DFT results

Within DFT (r2SCAN), Pd2Ag6Au in P4_2/mnm is found to have a reflectivity (450 nm) of 52 %, a reflectivity (550 nm) of 57 %, a reflectivity (633 nm) of 62 % and a reflectivity (650 nm) of 63 %. Within DFT (r2SCAN), LaCu3Al5 in Cmcm is found to have a reflectivity (450 nm) of 61 %, a reflectivity (550 nm) of 61 %, a reflectivity (633 nm) of 62 % and a reflectivity (650 nm) of 63 %. Within DFT (r2SCAN), Ba2RhPtGa in P4/nmm is found to have a reflectivity (450 nm) of 39 %, a reflectivity (550 nm) of 39 %, a reflectivity (633 nm) of 37 % and a reflectivity (650 nm) of 38 %. Within DFT (r2SCAN), CaSc2Au3 in P4/mmm is found to have a reflectivity (450 nm) of 35 %, a reflectivity (550 nm) of 34 %, a reflectivity (633 nm) of 55 % and a reflectivity (650 nm) of 58 %.